First-principles data

Within PBEsol, the B step (close-packed, with a triangular microfacet) on the (111) surface of CoSi₂ (C1 (fluorite) structure, non-reconstructed stepped (331) surface, whole Si-Co-Si sandwich outermost, stoichiometric one-layer steps between 7.6 Å terraces, energetically most favourable edge in PBEsol halfway between the chemical potential limits, edge coordination down to 6 at Co) is found to have a drop in ledge energy per repeat length on geometry optimization of 27 meV, a number of extra broken bonds per step period relative to the terraces (2.76 Å cutoff) of 1.33, a periodicity L along the step direction of 3.76 Å and a height of the surface step of 3.07 Å.

An ordered monolayer of the carboxylic acid C3H6O2 (R-COOH → RCOO* + ½ H2, R = ethyl) on clean Cu(100) (molecules packed at 3.94 per nm², 1 to a cell) was studied in optB88-vdW on rev-vdW-DF2 geometries (remark: not checked against measurements; noisy by about 0.05 eV), where its bare-substrate work function equals 4.82 eV.

Within r2SCAN ΔSCF on r2SCAN+rVV10 geometries, an O atom (bonded to 2 O, and to Ti of the surface) of intact adsorbed O3 on O/TiN(111) (1 ML in bulk-continuation N sites, 1/3 of the O present as OH) (surface coverage 1.08 nm⁻²) (remark: not checked against measurements; an idealized termination; at best metastable, as a reacted form is lower; a bond of the surface opens) is found to have a core-level O 1s binding-energy shift (relative to O bonded to 2 O in gaseous O3, after adding the adsorbate-free surface's work function) of -9.75 eV, an initial-state part of the O 1s shift (relative to O bonded to 2 O in gaseous O3, after adding the adsorbate-free surface's work function) of -4.66 eV and a final-state (screening) part of the O 1s shift (relative to O bonded to 2 O in gaseous O3, after adding the adsorbate-free surface's work function) of -5.09 eV.

Within r2SCAN+rVV10, the reaction Hf-O-H* + Hf(NMe2)4 → Hf-O-Hf(NMe2)3* + HNMe2 (next cycle's ligand exchange; following O-H* + HfCl4 → O-HfCl3* + HCl and then O-HfCl3* + H2O → O-HfCl2(OH)* + HCl and then O-HfCl2(OH)* + H2O → O-HfCl(OH)2* + HCl and then O-HfCl(OH)2* + H2O → O-Hf(OH)3* + HCl; the grafted Hf is bonded to one O and one OH of the surface) on hydroxylated (101) surface of α-cristobalite SiO₂, 4.9 OH nm⁻², all single silanols (1.63 nm² surface cell) is found to have a change in zero-point energy on adsorption, before reaction of 0.06 eV.

A surface N atom (bonded to 3 H and Al; donating 2 H bonds to F, donating 2 H bonds to N; level with the adsorbate-free surface's top heavy atom) beside reacted hexafluorobutadiene (split into C4HF5 (with H from the slab, on N) and F (with no bond to the surface)) on AlN(0001) with its top Al layer fully capped by NH₂ and NH₃ in a 3:1 ratio (surface coverage 1.00 nm⁻²) was studied in r2SCAN ΔSCF on r2SCAN+rVV10 geometries (remark: its lab check passed, but had no case like this; the slab has an unscreened polarization field; other products may be lower), where its final-state relaxation term in BE(N 1s) − BE(substrate N 1s) equals 1.18 eV.

Within ωB97X-D3(BJ), gaseous ZnCp (name: (cyclopentadienyl)zinc) is found to have a charge on the Zn atom from Hirshfeld population analysis (HPA) of 0.29 e, a Hirshfeld charge on the Cp ligand of -0.29 e, an integrated spin density on the Zn atom (Hirshfeld partitioning) of 0.87 and a Hirshfeld ρ_spin(Cp) of 0.12.

Within r2SCAN+rVV10//rev-vdW-DF2, Ti-covered C54-TiSi₂(111) surface with Si termination (atomic Ti adlayer) (surface cell area 1.36 nm²) (remark: not checked against measurements; the surface itself rearranges; at best metastable in rev-vdW-DF2; the program warned about an electronic state; may be far too high, as forms that rebuild the surface were set aside) is found to have an average formation energy per adsorbed species at 7.3 per square nanometre, referred to solid titanium of -0.22 eV and an average formation energy per adsorbed species at 22.0 per square nanometre, referred to solid titanium of 0.24 eV.

Within LAK on r2SCAN geometries, an O atom (bonded to 2 Ga; 2.69 Å from the defect) at interstitial H (charge -1; as a hydroxyl; nearest metals Ga at 2.4 Å, Ga at 2.5 Å, Ga at 2.5 Å, Ga at 2.6 Å and Ga at 2.9 Å) in a-Ga₂O₃ (remark: such values missed their lab check; a learned potential made the glass; metals trap two of the electrons, and in HSE06 such forms are almost never as stable as charge +1) is found to have a ¹⁷O NMR quadrupolar coupling parameter C_Q of 4.81 MHz.